DD-r2SCAN run on diamond (carbon), ruthenium at a substitutional site (Ru_C), total magnetic moment 1 μB for q = +1 and 0 μB for q = 0 finished: mass-weighted displacement ΔQ between the charge states (+1/0) = 0.22 amu^½ Å, largest displacement of an atom between the charge states (+1/0) = 0.02 Å
r2SCAN+rVV10 run on Cu₂O(100) model of the Cu native oxide, with 5.6 bridging OH sites per nm², reaction C6H11O* + H2 → C6H12O + H* at a full inhibitor layer of 3-hexyne (bound by hexyne + H* → C6H11*; 2.8 per nm²), surface cell area 1.43 nm² finished: length of the new H-Cu bond in the product = 1.57 Å
HSE06 run on Si dangling bond (backed by three Si) with added H near the interface of SiO2 on Si(001) (model 3), d_int = 0.9 Å (in Si, from interface #2) (remark: one site in one model) finished: net spin moment (charge state 0) = 0.00 μB
ωB97M-V//ωB97X-D3(BJ) run on reaction OsO₃⁺(g) → OsO₂(g) + O⁺(g) (remark: not checked against measurements) finished: dissociation energy at 0 K = 8.40 eV
r2SCAN+rVV10 run on isolated slab with 4 metal-atom layers built from bulk non-polar Pbcn HfO₂ in the (110) orientation, indexed with a = 4.9 Å, b = 5.7 Å, c = 5.2 Å, coverage of 2 H₂O per 39 Å² on each surface (remark: not checked against measurements; sensitive to the arrangement of H) finished: magnitude of the difference between its faces' vacuum levels = 0.01 eV, change in ionisation energy from the bare film (from the bulk band edge, mean of both faces) = 0.33 eV
ωB97M-V//PBE0-D3(BJ) run on gas-phase reaction WCl5(SH) → WCl5 + SH (remark: not checked against measurements; spin-orbit coupling is treated only roughly) finished: bond dissociation enthalpy at 298 K = 113.4 kJ/mol, Gibbs energy of reaction at 298 K and 1 bar = 67 kJ/mol, Gibbs energy of reaction at 500 K and 1 bar = 36 kJ/mol, Gibbs energy of reaction at 700 K and 1 bar = 6 kJ/mol
r²SCAN run on amorphous-phase InGaZnO₄, In atom (with a share of the trapped electrons; neighbours O at 2.16, 2.23, 2.32 and 2.39 Å; nearest metal Ga at 3.30 Å; 3.45 Å from the defect) at interstitial H (charge -1; as a hydroxyl; nearest metals Ga at 2.4 Å, Ga at 2.5 Å, Ga at 2.7 Å, In at 2.8 Å and Ga at 2.9 Å) (remark: a learned potential made the glass; it may ionize in a larger cell; metals trap two of the electrons, and in HSE06 such forms are almost never as stable as charge +1) finished: gain of s electrons in the atom's sphere (relative to the same atom without the defect) = 0.25
HSE06 run on ferroelectric lithium niobate (R3c, rhombohedral), niobium-site ruthenium (Ru_Nb) finished: zero phonon line (hole capture at charge -1) = 2.93 eV, relaxation energy (hole capture at charge -1) = 0.91 eV, mean phonon energy (hole capture at charge -1) = 84 meV, lower bound on the Huang Rhys factor (hole capture at charge -1) = 10.9, classical barrier to nonradiative capture (hole capture at charge -1) = 1.12 eV, emission peak if radiative (hole capture at charge -1) = 2.02 eV